## B20 NiSi(001) surface (P213, cubic), 6.8 Å thick layer
PET-OMat-S (machine-learned potential) results
γ_surf: 0.89 J m⁻²

## orthorhombic TiNiSi (Pnma), (100) surface, 9.2 Å film
GGA-PBE results
γ_surf: 2.66 J m⁻²

## Ruddlesden-Popper Ba2SnO4 (I4/mmm), (001) surface, 19.9 Å film
GGA-PBE results
γ_surf: 0.59 J m⁻²

## epsilon-Au3In(100) surface, 9.4 Å thick layer
GGA-PBE results
remark: doubtful: it includes the strain energy of another functional's geometry
γ_surf: 0.69 J m⁻²